DFT results

| Crystal | Symmetry | Theory | Remark | Result |
|---|---|---|---|---|
| trigonal Ba3MgTe2O9 | P-3m1 | DFT (r2SCAN) | - | stiffness matrix element C11 221 GPa; stiffness matrix element C12 76.2 GPa; stiffness matrix element C13 68.5 GPa; stiffness matrix element C33 240 GPa; stiffness matrix element C44 68.4 GPa; stiffness matrix element C14 12.6 GPa |
| tetragonal BaCu6P4 | I4/mmm | DFT (r2SCAN) | - | stiffness matrix element C11 163 GPa; stiffness matrix element C12 51.0 GPa; stiffness matrix element C13 68.9 GPa; stiffness matrix element C33 128 GPa; stiffness matrix element C44 43.9 GPa; stiffness matrix element C66 29.3 GPa |
| monoclinic BaMn(PO4)ClF | P21/c | r2SCAN+U | - | stiffness matrix element C46 -12.1 GPa |
| trigonal ZnIrF6 | P-31c | DFT (r2SCAN) | - | stiffness matrix element C11 64.8 GPa; stiffness matrix element C12 30.2 GPa; stiffness matrix element C13 41.9 GPa; stiffness matrix element C33 103 GPa; stiffness matrix element C44 15.9 GPa; stiffness matrix element C15 9.4 GPa |
| rhombohedral ScSiSe3 | R-3 | r2SCAN+rVV10 | - | stiffness matrix element C11 108 GPa; stiffness matrix element C12 25.8 GPa; stiffness matrix element C13 10.4 GPa; stiffness matrix element C33 33.2 GPa; stiffness matrix element C44 9.4 GPa; stiffness matrix element C14 -0.1 GPa |
| ZrAu3 | Pmmn | DFT (r2SCAN) | - | stiffness matrix element C11 255 GPa; stiffness matrix element C12 111 GPa; stiffness matrix element C13 109 GPa; stiffness matrix element C22 200 GPa; stiffness matrix element C23 145 GPa; stiffness matrix element C33 253 GPa |
| triclinic CaCuF6 | P-1 | DFT (r2SCAN) | - | stiffness matrix element C44 50.0 GPa; stiffness matrix element C55 21.3 GPa; stiffness matrix element C66 8.7 GPa; stiffness matrix element C14 12.4 GPa; stiffness matrix element C15 24.2 GPa; stiffness matrix element C16 17.3 GPa |
| rhombohedral TaNi4Ga3 | R-3m | DFT (r2SCAN) | - | stiffness matrix element C11 288 GPa; stiffness matrix element C12 145 GPa; stiffness matrix element C13 134 GPa; stiffness matrix element C33 277 GPa; stiffness matrix element C44 45.8 GPa; stiffness matrix element C14 -26.7 GPa |
| tetragonal Ti2Pt9Ga | P4/mmm | DFT (r2SCAN) | - | stiffness matrix element C11 355 GPa; stiffness matrix element C12 199 GPa; stiffness matrix element C13 198 GPa; stiffness matrix element C33 347 GPa; stiffness matrix element C44 113 GPa; stiffness matrix element C66 128 GPa |
| tetragonal Ca2Rh3AlSi4 | P-4m2 | DFT (r2SCAN) | - | stiffness matrix element C11 155 GPa; stiffness matrix element C12 98.0 GPa; stiffness matrix element C13 108 GPa; stiffness matrix element C33 191 GPa; stiffness matrix element C44 53.6 GPa; stiffness matrix element C66 33.8 GPa |
| Ir2In3 | Immm | DFT (r2SCAN) | - | stiffness matrix element C44 33.1 GPa; stiffness matrix element C55 53.8 GPa; stiffness matrix element C66 53.3 GPa |
| orthorhombic LaMg5Pd2 | Immm | DFT (r2SCAN) | - | stiffness matrix element C11 68.9 GPa; stiffness matrix element C12 45.7 GPa; stiffness matrix element C13 49.4 GPa; stiffness matrix element C22 96.0 GPa; stiffness matrix element C23 36.3 GPa; stiffness matrix element C33 90.5 GPa |
| hexagonal BaPd4B | P6/mmm | DFT (r2SCAN) | - | stiffness matrix element C11 181 GPa; stiffness matrix element C12 86.2 GPa; stiffness matrix element C13 75.4 GPa; stiffness matrix element C33 207 GPa; stiffness matrix element C44 37.8 GPa |
| tetragonal Ca2RhPt3Al4 | P-4m2 | DFT (r2SCAN) | - | stiffness matrix element C11 157 GPa; stiffness matrix element C12 89.8 GPa; stiffness matrix element C13 99.4 GPa; stiffness matrix element C33 159 GPa; stiffness matrix element C44 38.7 GPa; stiffness matrix element C66 51.8 GPa |
| orthorhombic Mg2ZrIr2 | Cmmm | DFT (r2SCAN) | elastically unstable | stiffness matrix element C11 203 GPa; stiffness matrix element C12 48.7 GPa; stiffness matrix element C13 32.9 GPa; stiffness matrix element C22 102 GPa; stiffness matrix element C23 35.6 GPa; stiffness matrix element C33 185 GPa |
| monoclinic VSbO4 | P21/c | DFT (r2SCAN) | - | stiffness matrix element C44 144 GPa; stiffness matrix element C55 112 GPa; stiffness matrix element C66 182 GPa; stiffness matrix element C15 37.6 GPa; stiffness matrix element C25 -22.6 GPa; stiffness matrix element C35 35.2 GPa |
| Y2Ag2Si3 | Cmcm | DFT (r2SCAN) | - | stiffness matrix element C44 64.0 GPa; stiffness matrix element C55 77.0 GPa; stiffness matrix element C66 56.4 GPa |
| tetragonal LaPd3Si | P4mm | DFT (r2SCAN) | - | stiffness matrix element C11 165 GPa; stiffness matrix element C12 71.0 GPa; stiffness matrix element C13 120 GPa; stiffness matrix element C33 174 GPa; stiffness matrix element C44 47.3 GPa; stiffness matrix element C66 28.1 GPa |
| monoclinic Fe(SeO3)2 | P21/c | r2SCAN+U | - | stiffness matrix element C46 6.8 GPa |
| monoclinic Sc8Ni3 | C2/m | DFT (r2SCAN) | - | stiffness matrix element C46 4.1 GPa |
| monoclinic C10H10BaO8S2 | C2/c | r2SCAN+rVV10 | - | stiffness matrix element C11 84.0 GPa; stiffness matrix element C12 30.2 GPa; stiffness matrix element C13 32.7 GPa; stiffness matrix element C22 43.9 GPa; stiffness matrix element C23 21.7 GPa; stiffness matrix element C33 22.9 GPa |
| rhombohedral PtBr2 | R-3m | r2SCAN+rVV10 | - | stiffness matrix element C11 26.5 GPa; stiffness matrix element C12 15.3 GPa; stiffness matrix element C13 11.3 GPa; stiffness matrix element C33 21.0 GPa; stiffness matrix element C44 10.6 GPa; stiffness matrix element C14 5.0 GPa |
| tetragonal CaRuSi3 | I4mm | DFT (r2SCAN) | - | stiffness matrix element C11 117 GPa; stiffness matrix element C12 105 GPa; stiffness matrix element C13 94.5 GPa; stiffness matrix element C33 193 GPa; stiffness matrix element C44 46.2 GPa; stiffness matrix element C66 57.0 GPa |
| monoclinic HfTa3N6 | P21/m | DFT (r2SCAN) | - | stiffness matrix element C46 5.1 GPa |